{"compound": "AuNi5", "space_group": "Cmmm", "method": "PBEsol+SOC", "computed electronic band gap [eV]": 0.00}
{"compound": "HfTiGe", "space_group": "Ima2", "method": "HSE12s", "computed electronic band gap [eV]": 0.00}
{"compound": "Cr3WSb8", "space_group": "P422", "system": "under biaxial strain of -1.2% in the (110) plane", "method": "HSE06", "computed electronic band gap [eV]": 0.00}
{"compound": "TaPt2Ag", "space_group": "I4/mmm", "method": "HSEsol", "computed electronic band gap [eV]": 0.00}
{"compound": "ICl3 (iodine trichloride)", "space_group": "P-1", "system": "at p = 6 GPa", "method": "r2SCAN+D4", "computed electronic band gap [eV]": 1.55}
{"compound": "InGa7Se6S2", "space_group": "P3m1", "method": "r2SCAN+D3(BJ)-ATM", "computed electronic band gap [eV]": 1.40}
{"compound": "CuGeF6", "space_group": "P-1", "system": "under biaxial strain of -1.5% in the (001) plane", "method": "HSE06", "computed electronic band gap [eV]": 4.56}
{"compound": "TaNi2", "space_group": "Fd-3m", "method": "mBEEF", "computed electronic band gap [eV]": 0.00}